Crystal; Space group; Functional; Volume [Å³ per atom]
Ge2BiSb3Se8; C222; PET-MAD-S 1.6 (machine-learned potential); 26.8